crystal & symmetry & system & method & volume of the crystal at 360 K from ab initio molecular dynamics [A^3/atom] \\
\hline
LiMgAlH$_6$ & #150 & temperature: 360, phases: crystal & DFT-r2SCAN & 9.05 \\